Simulation summary

Formula & Space group & System & Theory & Remark & Result \\
\hline
2H-WSe2 & P63/mmc & Cl on Se's site next to P on Se's site, 2H polytype, at the measured lattice, charge 0, atom: Cl with 3 W at 2.47 Å, part of the defect & PBEsol ΔSCF on r2SCAN geometries & such values missed their lab check, which had only other elements & Cl 2p BE shift referenced to the chlorine-on-selenium defect with charge +1 -0.46 eV \\
sapphire (Al$_2$O$_3$) & - & chlorine at the oxygen position paired with a hydrogen interstitial defect (Cl$_{\mathrm{O}}$–H$_{\mathrm{i}}$), charge 0, atom: Cl with 4 Al at 2.14 to 2.38 Å and 7 O at 2.64 to 2.76 Å, part of the defect & PBEsol ΔSCF on r2SCAN geometries & such values missed their lab check, which had only other elements & Cl 2p BE shift referenced to the chlorine-on-oxygen defect with charge +1 -0.54 eV \\